Crystal, Case, Theory, Remark, Result
bare Cu(111) surface, "dimethylbis(methylcyclopentadienyl)hafnium adsorbed on a full inhibitor layer of aniline (bound by aniline → C6H6N* + ½ H2; 5.4 per nm²), less one molecule per cell,, A = 1.48 nm², P = 10 Pa", transition-state theory on r2SCAN+rVV10, not checked against measurements; with estimated vibrations, "log₁₀ of the equilibrium fractional surface coverage of the undissociated molecule at 250 °C, reactions excluded -8.8"
bare TiN(100), "trihydrido(trimethylamine)aluminium adsorbed on a full inhibitor layer of butanethiol (bound by BuSH → C4H9S* + ½ H2; 5.6 per nm²), 1.78 nm² cell, gas at 10 Pa", transition-state theory on r2SCAN+rVV10, not checked against measurements; the reference layer relaxed to a lower form; with estimated vibrations, "log₁₀ of the equilibrium fractional surface coverage of the undissociated molecule at 250 °C, reactions excluded -10.4"
bare W(110) surface, "MoCl5 adsorbed on a full inhibitor layer of aniline (bound by aniline → C6H6N* + ½ H2; 2.7 per nm²), less one molecule per cell,, A = 1.48 nm², P = 10 Pa", transition-state theory on optB88-vdW//r2SCAN+rVV10, not checked against measurements; with estimated vibrations, "log₁₀ of the equilibrium fractional surface coverage of the undissociated molecule at 400 °C, reactions excluded 0.0"
amorphous HfO2 slab terminated by 6.7 F per nm², "tricarbonyl(trimethylenemethane)ruthenium adsorbed on a full inhibitor layer of aniline (bound by aniline → aniline*; 3.3 per nm²), A = 1.19 nm², P = 10 Pa", transition-state theory on ωB97M-V//r2SCAN+rVV10, not checked against measurements; one patch of a glass that a learned potential made; the slab has a lower form; with estimated vibrations, "log₁₀ of the equilibrium fractional surface coverage of the undissociated molecule at 250 °C, reactions excluded -7.8"
amorphous SiO2 with 4.1 OH per nm², "(1,3-cyclohexadiene)(methylcyclopentadienyl)iridium adsorbed on a full inhibitor layer of (dimethylamino)trimethylsilane (bound by SiMe3(NMe2) + H* → SiC3H9* + C2H7N; 2.8 per nm²), less one molecule per cell,, 1.45 nm² cell, gas at 10 Pa", transition-state theory on optB88-vdW//r2SCAN+rVV10, not checked against measurements; one patch of a glass that a learned potential made; the slab has a lower form; with estimated vibrations, "log₁₀ of the equilibrium fractional surface coverage of the undissociated molecule at 250 °C, reactions excluded -6.3"
bare Ru(0001) surface, "H2O adsorbed on a full inhibitor layer of isopropanol (bound by iPrOH → C3H7O* + ½ H2; 3.8 per nm²), A = 1.57 nm², P = 10 Pa", transition-state theory on optB88-vdW//r2SCAN+rVV10, r2SCAN+rVV10 missed its lab check on layers' densities and losses; includes a rearrangement of the surface, "log₁₀ of the equilibrium fractional surface coverage of the undissociated molecule at 250 °C, reactions excluded -7.6"